Q: What does r2SCAN give for LaGdO2 (R-3m)?
A: The largest spin moment within a sphere is 6.86 μB.

Q: What does r²SCAN+U give for Sr2BiFeO6 (Fm-3m)?
A: The largest spin moment within a sphere is 3.91 μB.

Q: What does r2SCAN give for TiPd2Zn3 (P4mm)?
A: The largest spin moment within a sphere is 0.50 μB.

Task: estimate the r²SCAN+U result for Fe2TiO5 (ferric titanate) (C2/c).
Answer: largest spin moment within a sphere 3.84 μB and best other order less best altermagnet -18 meV per magnetic atom